Calculated properties

With r2SCAN+SOC, we obtain for C2InSbV4 in P-6m2 a volume per atom of 13.5 Å^3/atom.